Computed values

Within HSE06, interstitial Cu near the interface of SiO2 on Si3N4 (0.5 Å into the amorphous SiO2 from interface 2, bonded to 2 N + 2 O at charge +2, bonded to 1 N + 1 O + 2 Si at charge -1) (remark: one site in one model; one charge is only metastable; its depth differs with its charge; this method missed its lab check; includes rebonding) is found to have an optical (vertical) transition level ε_opt(+2→+1) with respect to the valence band maximum of amorphous Si₃N₄ of 1.03 eV, an E(q = +1, geometry of q = +2) − E(q = +1, relaxed geometry) of 1.33 eV and a configuration-coordinate difference ΔQ between the +2 and +1 charge states of 36.4 amu^½ Å.